Task: estimate the r2SCAN + defect scattering theory result for off-center N on Au's site in Au [Fm-3m].
Answer: specific residual resistivity (dilute limit) 10.5 μΩ cm per at.%

Q: What does ωB97M-V//r2SCAN+rVV10 give for the reaction [C4H10O3P]H* + Ru(EtCp)2 → [C4H10O3P]Ru(EtCp)* + EtCpH (Ru(EtCp)2 = bis(ethylcyclopentadienyl)ruthenium) at a full inhibitor layer of butylphosphonic acid (bound by BuPO3H2 + OH* → PC4H10O3* + H2O; 4.5 per nm²), less one molecule per cell, on hydroxylated (-111) surface of monoclinic ZrO2, with 4.5 bridging OH groups per nm² (1.33 nm² cell) (remark: not checked against measurements; from a constrained structure, not a true saddle; the reference layer relaxed to a lower form)?
A: The energy of the transition state with respect to the separated reactants is 2.29 eV and the transition-state energy relative to the adsorbed state is 3.42 eV.

Task: estimate the PBEsol on HSE06 geometries result for the model's 2 Ge atoms bonded to four Si in the Si0.75Ge0.25 in a stack of SiO2 on relaxed Si0.75Ge0.25(001) (remark: atoms' shifts narrowly missed their lab check; one small model of the interface; the alloy is an ordered stand-in).
Answer: avg. initial-state Ge 2p CLS vs. mean BE in the Si0.75Ge0.25 interior -0.09 eV, minimum germanium 2p binding energy shift excluding final-state effects, measured from the average line inside the Si0.75Ge0.25 -0.17 eV and maximum initial-state Ge 2p binding energy shift relative to the average line inside the Si0.75Ge0.25 -0.02 eV

Task: estimate the RPBE + Boltzmann transport with electron-phonon scattering result for cubic Li2IrGa [F-43m] (remark: the same calculation in r2SCAN missed its lab check).
Answer: intrinsic (phonon-limited) resistivity ρ at 295 K 7.42 μΩ-cm and phonon-limited electron mean free path at 295 K, calculated as ρλ divided by the phonon-limited resistivity 14.4 nm